According to rev-vdW-DF2, SnSeCNF (space group Pnma, no. 62) (remark: doubtful) has a hole effective mass (harmonic mean over directions) of 1.093 m₀.